Computed values

formula & space group & method & calculated minimum direct band gap [eV] \\
\hline
TiSiO4 & Cmmm, #65 & DFT-PBE & 1.105 \\